DFT results

Calculations on SnGeSi (P3̄m1) with LDA yield a density of states within about 0.4 eV of the Fermi level of 0.237 states/eV per atom. Calculations on the (001) surface of Rb2CdO2 (Pbcn) (6.3 Å film) with r2SCAN yield an electron affinity of 0.85 eV. With r2SCAN, we obtain for Fe₆AlGaB (P6̄) a net moment of 1.64 μB per atom. Calculations on a neutral vacancy on the Hf sublattice (VHf) (15-fold site) in Hf₅Mo₅Ge₆ (P321) (32-atom supercell) with OFR2 yield a density of states within about 0.4 eV of the Fermi level of 0.608 states/eV per atom.